Task: estimate the SOGGA11 result for a sulfur atom occupying an oxygen lattice site (site 4 of 8) in NbV2TiO8 [No. 6] (1-in-16 replacement).
Answer: density of states within about 0.4 eV of the Fermi level 0.321 states/eV per atom, spin polarisation near the Fermi level 41.16 %, net spin moment of the cell 4.556 μB and largest spin moment on one atom 1.228 μB

Q: What does r2SCAN+D3(BJ)-ATM give for a neutral copper antisite on the nitrogen site in CuZr4C2N [No. 166] (32 atoms per supercell)?
A: The density of states within about 0.4 eV of the Fermi level is 0.404 states/eV per atom.

Q: What does DFT-PBEsol give for a lithium substitutional (14-fold site) in titanium [No. 191] (11.1% Li substitution)?
A: The density of states within about 0.4 eV of the Fermi level is 1.148 states/eV per atom.

Q: What does DFT-r2SCAN give for Sb substituting for Sn in NbNiSn [P63/mmc] (1 in 12)?
A: The density of states within about 0.4 eV of the Fermi level is 0.793 states/eV per atom.

Q: What does DFT-r2SCAN give for ZrPdAl5 [P4/mmm]?
A: The density of states within about 0.4 eV of the Fermi level is 0.358 states/eV per atom.

Task: estimate the DFT-PBEsol result for a neutral barium monovacancy in Sn3LaBa4O12 [No. 229] (40 atoms per supercell).
Answer: density of states within about 0.4 eV of the Fermi level 0.711 states/eV per atom

Task: estimate the DFT-HSE06 result for Hf substituting for W in TaWMoP3 [R3] (1 in 4).
Answer: density of states within about 0.4 eV of the Fermi level 0.343 states/eV per atom

Q: What does GAM give for Ca2Y4HfTiP8 [C2/m]?
A: The density of states within about 0.4 eV of the Fermi level is 0.197 states/eV per atom and the energy of mixing from CaY2HfP4 and CaY2TiP4 in the P2/m structure is 1.228 meV/atom.